Task: estimate the PBE+U result for Cs₂F₁₂MnNi₃ [R3̄m].
Answer: formation energy per atom -2.60 eV atom⁻¹

Q: What does DFT (r2SCAN) give for F₆K₂Rh [P3̄m1]?
A: The lowest q = 0 optical phonon frequency ν_opt (minus sign if imaginary) is 57.60 cm^-1.

Q: What does SevenNet-0 (machine-learned potential) give for CoNi₂PtSi₄ [Pm] (-0.8% [100] uniaxial strain)?
A: The total energy per atom referenced to zero strain is 0.247 meV/atom and the uniaxial stress (+ tensile, − compressive) is -0.788 GPa.

Task: estimate the MACE-MPA-0 (machine-learned potential) result for Co₂HfPt₂ [I4/mmm].
Answer: single-crystal elastic constant C44 43.11 GPa and isotropic Poisson ratio (VRH) 0.417

Q: What does DFT-PBEsol give for Co₇Ge₆Ti₄ [Im3̄m] (under +6.75% shear between [110] and [001])?
A: The DOS near EF (about ±0.4 eV) is 0.647 states/eV per atom, the total energy per atom referenced to zero strain is 21.84 meV/atom and the shear stress σs is 8.091 GPa.

Q: What does SevenNet-l3i5 (machine-learned potential) give for Cd₂MnO₆Ti [P4/mmm]?
A: The atomic volume is 11.4 Å^3/atom.

Q: What does DFT (r2SCAN) give for LiMnOS [P3m1] (remark: doubtful: the result may owe much to the strain of another method's geometry)?
A: The DOS near EF (about ±0.2 eV) is 0.381 states/eV per atom, the mean carrier speed at the Fermi energy is 3.714 10⁵ m/s, the degree of spin polarisation around EF is 4.59 % and the highest spin magnetic moment among all atomic sites is 2.967 μ_B.

Task: estimate the RPBE result for cubic K2SnBr6 [Fm-3m].
Answer: atomic volume 36.7 Å^3/atom

Task: estimate the SevenNet-0 (machine-learned potential) result for MgRuPBi [R3m].
Answer: formation energy per atom -0.15 eV atom⁻¹

Task: estimate the DFT-PBEsol result for NbO₆Pb₂Zr [P4/mmm].
Answer: atomic volume 13.7 Å^3/atom

Task: estimate the PBE+D2 result for Si₅Sn₇ [P3m1] (at 1.5 GPa).
Answer: DOS near EF (about ±0.4 eV) 0.195 states/eV per atom

Q: What does MACE-MPA-0 (machine-learned potential) give for Cu₄NiPdSn₂ [Pmm2]?
A: The lowest q = 0 optical phonon frequency ν_opt (minus sign if imaginary) is 78.71 cm^-1.

Q: What does optB88-vdW give for BaTiO3 [Amm2]?
A: The calculated minimum direct band gap is 2.601 eV.
As measured, BaTiO3 (P4mm) has a smallest direct gap of 3.05 eV (298 K, optical absorption).

Task: estimate the CHGNet 0.3.0 (machine-learned potential) result for Zr2GeSiO8 [I-4] (-3% biaxial strain in the (001) plane).
Answer: atomic volume 10.3 Å^3/atom

Task: estimate the DFT-PBE result for HfN₂Zr [P4/mmm] (at 3 GPa).
Answer: atomic volume 11.7 Å^3/atom

Q: What does GLLB-SC give for BiAlO3 [R3m] (+1.5% biaxial strain in the (0001) plane, other dimensions held)?
A: The calculated energy band gap is 5.11 eV.

Q: What does MACE-MPA-0 (machine-learned potential) give for AuBiPdSn [P3m1]?
A: The atomic volume is 23.5 Å^3/atom.

Q: What does r2SCAN+rVV10 give for BiSb₂ScTe₆ [R3m]?
A: The harmonic average of the effective mass of holes over crystal directions is 0.284 m0.

Q: What does DFT-PBEsol give for Mg4CuO5 [I4/mmm]?
A: The atomic volume is 9.3 Å^3/atom.

Q: What does DFT-PBE give for AsBInSb [Pmm2]?
A: The DOS near EF (about ±0.2 eV) is 0.478 states/eV per atom and the mean carrier speed at the Fermi energy is 6.308 10⁵ m/s.

Q: What does PW91 give for Mg2AsCl [R3m]?
A: The atomic volume is 27.3 Å^3/atom.

Q: What does SevenNet-l3i5 (machine-learned potential) give for TiW2HfSi4 [Pmm2]?
A: The shear modulus (VRH average) is 47.92 GPa, the modulus of elasticity (Hill average) is 129.1 GPa, the isotropic Poisson ratio (VRH) is 0.347, the vL (polycrystal) is 4.684 km/s, the transverse wave speed cT in a polycrystalline solid is 2.268 km/s and the elastic Debye temperature θD is 302.8 K.

Q: What does Stillinger-Weber (force field) give for CdZnS2 [P-4m2]?
A: The shear modulus (VRH average) is 33.39 GPa, the modulus of elasticity (Hill average) is 87.01 GPa, the single-crystal elastic constant C11 is 136.6 GPa, the single-crystal elastic constant C12 is 39.45 GPa, the single-crystal elastic constant C13 is 51.28 GPa and the single-crystal elastic constant C33 is 106.8 GPa.

Q: What does DFT-PBE give for a 2D sheet of Bi₂Br₂HfZr?
A: The formation energy per atom is -0.61 eV atom⁻¹.